Computed values

MoSc6O12 in R-3 / r2SCAN shifted to the HSE06 gap / RI (long-wavelength limit): 2.20 / electronic part of the relative permittivity (εel): 4.86 / 589 nm refractive index: 2.29 / Δn(λ → ∞): 0.035 / 589 nm birefringence: 0.033 / reciprocal dispersive power: 19